Computed values

Compound  Space group  System  measured  Method  Calculated smallest direct gap [eV]
InAlPAs  P3m1  -3% uniaxial strain along [1-100]  -  PBEsol  1.049
BaMg$_2$O$_3$  No. 71  at 4 GPa  -  PBEsol  3.381
calcia (CaO)  No. 194  -0.75% biaxial strain in the (0001) plane  unstrained CaO (NaCl structure, Fm-3m): smallest direct gap 6.88 eV (2 K, at X)  r2SCAN  4.050
Au$_2$HgCl$_2$Br$_2$  No. 5  on the lattice of Ag2HgCl2Br2  -  HSE06  3.091
ZnCd$_2$O$_3$  No. 9  -  -  HSE12  1.695
barium diazide (BaN$_6$)  No. 70  on the lattice of CaN6  -  HSE06  5.169
MgBe$_2$ZnS$_4$  No. 111  +2% biaxial strain in the (001) plane, other dimensions held  -  r2SCAN  3.728
CsLiZrF$_6$  No. 149  -  -  r²SCAN+rVV10  7.657
ordered GaTe$_{0.125}$Se$_{0.875}$  No. 156  -0.75% uniaxial strain along [11-20]  -  LDA  0.424
K$_2$SrCdCl$_6$  No. 225  -  -  PBEsol  4.156
indium(III) phosphide (InP)  No. 136  -  InP (F-43m): band gap 1.35 eV (300 K)  EV93  1.325
ordered MgSe$_{0.25}$Te$_{0.75}$  No. 160  -  -  evGW0@r²SCAN  3.633